Computed values

Zr2Ge, (100)-cut slab, thickness ≈ 8 Å, Sb substituted for the outermost Ge | GAM | N(E) within ~0.2 eV of E_F 1.128 states/eV per atom